Simulation summary

Calculations on BaSrIrNiO6 in F-43m, no. 216 with rev-vdW-DF2+SOC (remark: doubtful: it includes the strain energy of another functional's geometry) yield a ΔH_mix relative to Ba2IrNiO6 (Fm-3m) and Sr2IrNiO6 (Fm-3m) of -14.94 meV atom⁻¹.